Computed values

When the (001) surface of BaMgAg [Pnma] (13.5 Å film) is calculated with HSE06 (remark: doubtful: it includes the strain energy of another functional's geometry), the γ$_{surf}$ is 0.52 J m-2.
We ran r²SCAN on a (010)-oriented Al$_5$NP$_3$As surface [Imm2] (3.8 Å thick layer) (remark: doubtful: it includes the strain energy of another functional's geometry) and found that its γ$_{surf}$ is 0.79 J m-2.
We ran HISS on a (010)-oriented NbRu$_3$Ni$_2$Al$_4$ surface [Amm2] (6.3 Å thick layer) (remark: doubtful: it includes the strain energy of another functional's geometry) and found that its γ$_{surf}$ is 2.46 J m-2.
When a (100)-oriented AgCu$_2$Al$_4$ surface [I4mm] (5.5 Å thick layer) is calculated with r²SCAN (remark: doubtful: it includes the strain energy of another functional's geometry), the γ$_{surf}$ is 1.19 J m-2.
When a (001)-oriented Sr$_2$IrN$_2$ surface [I4/mmm] (12.4 Å thick layer) is calculated with r²SCAN, the γ$_{surf}$ is 0.76 J m-2.
When the (110) surface of Hf2TaNi [P4/mmm] (8.8 Å film) is calculated with PET-OMat-S (machine-learned potential), the γ$_{surf}$ is 1.66 J m-2.
We ran r2SCAN+D3(BJ) on a (11$\bar{2}$0)-oriented InAl$_2$B$_2$As$_5$ surface [R3m] (3.8 Å thick layer) and found that its γ$_{surf}$ is 0.52 J m-2.
We ran vdW-DF3-opt2 on a (100)-oriented GeTe surface [P4/m] (11.1 Å thick layer) and found that its γ$_{surf}$ is 0.19 J m-2.
When a (100)-oriented MgHf$_2$In$_3$ surface [Cmmm] (6.2 Å thick layer) is calculated with HSE06 (remark: doubtful: it includes the strain energy of another functional's geometry), the γ$_{surf}$ is 1.49 J m-2.
When a (010)-oriented Ni$_3$Te$_2$Se$_4$ surface [C2/m] (7.3 Å thick layer) is calculated with HSE06 (remark: doubtful: it includes the strain energy of another functional's geometry), the γ$_{surf}$ is 0.51 J m-2.
When a (100)-oriented WNi$_3$ surface [I4/mmm] (8.9 Å thick layer) is calculated with r²SCAN, the γ$_{surf}$ is 2.99 J m-2.
When a (010)-oriented UWC$_2$ surface [Pnma] (8.0 Å thick layer) is calculated with HSE06 (remark: doubtful: it includes the strain energy of another functional's geometry), the γ$_{surf}$ is 3.17 J m-2.